Mg4Hf4Cu3AgCd4 in P-43m, #215
functional: optB88-vdW
remark: doubtful
density of states within about 0.4 eV of the Fermi level: 0.397 states/eV per atom

beta-U2N3
functional: PBEsol
remark: doubtful
largest spin moment on one atom: 1.107 μB